{"formula": "Mg2MnNi2", "sg": "Immm", "xc": "DFT (r2SCAN)", "magnetisation μ_0M [T]": 0.64, "DOS spin polarization at E_F [%]": -2}
{"formula": "Ba2Ru7O18", "sg": "P-1", "xc": "DFT (r2SCAN)", "B/G ratio": 1.89, "longitudinal sound velocity [km/s]": 5.94, "v_t [km/s]": 3.31, "average acoustic velocity [km/s]": 3.68, "characteristic Debye temperature Θ [K]": 477, "κ_ph,min [W/m·K]": 1.3}
{"formula": "K2GeI2Cl2", "sg": "I4/mmm", "xc": "r²SCAN+rVV10 shifted to the HSE06 gap", "calculated energy difference ΔE (absorption onset minus band gap) [eV]": 0.00, "E_onset (direct absorption, α = 10/μm) [eV]": 2.78, "linear absorption coefficient (direct transitions, 589 nm) [per μm]": 8.6, "photovoltaic efficiency limit of a 0.5 μm film from direct optical transitions [%]": 23.1}
{"formula": "C5H6N2O4", "sg": "P-1", "xc": "r²SCAN+SOC", "hole-band spin splitting [meV]": 0.00, "coefficient α of the SOC-induced valence-band spin splitting [eV Å]": 0.00, "conduction-band spin splitting [meV]": 0.00, "conduction-band spin-splitting coefficient α [eV Å]": 0.00}